{"formula": "trigonal InTi2N3", "sg": "P-3m1, No. 164", "xc": "DFT-r2SCAN", "E_form [eV atom⁻¹]": -1.14}
{"formula": "V5Re5O24", "sg": "C2", "xc": "DFT-HSE06", "net magnetization [Bohr magnetons per atom]": 0.00}